First-principles data

At the PET-MAD-S 1.6 (machine-learned potential) level, a neutral Mg vacancy (site 2 of 2) in rhombohedral Mg4N8Ta3Ti (R-3m) (32-atom supercell, elemental reference states) shows a defect formation energy of 2.04 eV.
According to r²SCAN+SOC, a neutral Ga interstitial in Sr4Zn3Ga (Pmm2) (32-atom cell, from the pure elements) (remark: doubtful: it includes the strain energy of another functional's geometry) has a defect formation energy of 0.07 eV.
At the r²SCAN level, a neutral Pt vacancy in tetragonal Ir3Pt (P4/mmm) (Ir-rich case, periodic cell with 48 atoms) shows a defect formation energy of 1.40 eV.
At the PBEsol level, a neutral Ba vacancy (18-fold site) in Ba3Ag8Ga3 (P-1) (28-atom cell, from the pure elements) shows a defect formation energy of 2.36 eV.
At the PET-OMat-S (machine-learned potential) level, a neutral Ba vacancy (15-fold site) in Ba3Ga2 (P4/mbm) (40-atom cell, Ba-rich) shows a defect formation energy of 1.28 eV.
According to PET-OMat-S (machine-learned potential), a neutral Zn vacancy (site 2 of 2) in CdZnO2 (R3m) (32-atom cell, from the pure elements) has a defect formation energy of 5.14 eV.
According to r²SCAN, neutral La on the Al site in tetragonal Al2LaSiZn (I4mm) (25-atom supercell, elemental reference states) has a defect formation energy of 1.77 eV.
At the PBEsol level, neutral Ni on the Fe site (next to 4 Fe, 4 Ni and 4 Pd) in tetragonal Fe3Ni3PdPt (P4mm) (32-atom supercell, elemental reference states) shows a defect formation energy of 0.04 eV.
At the r²SCAN level, a neutral H interstitial in GaAlSb2 (C222) (24-atom cell, from the pure elements) shows a defect formation energy of 1.62 eV.
According to HSE06, a neutral Cr vacancy (8-fold site) in tetragonal Cr8Ru (I4/mmm) (Ru-rich case, periodic cell with 27 atoms) (remark: doubtful: it includes the strain energy of another functional's geometry) has a defect formation energy of 3.36 eV.
At the PBEsol level, neutral Sn on the Te site (site 1 of 3) in monoclinic Pb5Se3SnTe3 (Cm) (36-atom supercell, elemental reference states) (remark: doubtful) shows a defect formation energy of 1.79 eV.
At the r²SCAN level, a neutral Pd vacancy in NbPd4 (I4/m) (40-atom cell, Nb-rich) shows a defect formation energy of 1.26 eV.
At the PET-OMat-S (machine-learned potential) level, a neutral In vacancy (site 2 of 2) in monoclinic BiIn2LaSe4 (P2/m) (32-atom supercell, elemental reference states) shows a defect formation energy of 0.38 eV.
According to PBEsol, a neutral Ge vacancy in triclinic GeLa3Pt3 (P-1) (28-atom supercell, elemental reference states) has a defect formation energy of 1.69 eV.
At the HSE06 level, a neutral Ga vacancy in Ti3Co2Ga3 (P31m) (24-atom cell, from the pure elements) (remark: doubtful: it includes the strain energy of another functional's geometry) shows a defect formation energy of 2.89 eV.
At the PBEsol level, a neutral As interstitial in cubic As3Ti4 (I-43d) (As-rich case, periodic cell with 28 atoms) shows a defect formation energy of 4.74 eV.
At the mBEEF level, a neutral Ge vacancy (site 2 of 2) in YGe2TaO8 (I-4) (24-atom cell, from the pure elements) (remark: doubtful: it includes the strain energy of another functional's geometry) shows a defect formation energy of 10.24 eV.
At the WC level, a neutral Ni vacancy in monoclinic Ag2CuNiO4 (P2/m) (32-atom supercell, elemental reference states) (remark: doubtful: it includes the strain energy of another functional's geometry) shows a defect formation energy of 4.00 eV.
At the r²SCAN level, a neutral Ag vacancy in Pt3Ag2 (R-3m) (35-atom cell, Pt-rich) shows a defect formation energy of 0.80 eV.
According to PBEsol, a neutral Cs vacancy (next to 3 F and 3 H) in trigonal Cs3FH2 (P-3m1) (24-atom supercell, elemental reference states) has a defect formation energy of 2.77 eV.
According to SevenNet-l3i5 (machine-learned potential), a neutral Ba vacancy in tetragonal Au2BaGa2 (P4/nmm) (40-atom supercell, elemental reference states) has a defect formation energy of 2.70 eV.
According to LDA, the neutral Cu interstitial in monoclinic ordered Hf0.5Zr0.5SnS4 (P2/m) (24-atom supercell, elemental reference states) (remark: doubtful: it includes the strain energy of another functional's geometry) has a defect formation energy of -0.90 eV.
According to MACE-MPA-0 (machine-learned potential), a neutral Te vacancy in orthorhombic InNi2Te (Pbcm) (32-atom supercell, elemental reference states) has a defect formation energy of 2.46 eV.
At the LDA level, a neutral Sn-on-Hg antisite in SnHgSe2 (R3m) (28-atom cell, from the pure elements) (remark: doubtful: it includes the strain energy of another functional's geometry) shows a defect formation energy of -1.30 eV.